DFT results

Ni₄AgCuSn₂ [R-3m, rhombohedral], uniaxial [0001] strain of +1.5% by PET-OMat-S (machine-learned potential) => cell volume per atom 14.1 Å³/atom
fcc Ti by PET-OMat-S (machine-learned potential) => polycrystalline shear modulus in the Voigt-Reuss-Hill approximation 34.31 GPa, VRH Young's modulus 90.78 GPa, c11 116.1 GPa, c12 70.21 GPa, c44 44.91 GPa, Hill-averaged Poisson ratio 0.323; vs lab value: Ti (P63/mmc): Poisson's ratio = 0.32 (298 K); Ti (hcp): Young's modulus = 116 GPa (average); Ti (phase not stated): shear modulus = 44 GPa (listed as C44 of isotropic polycrystal)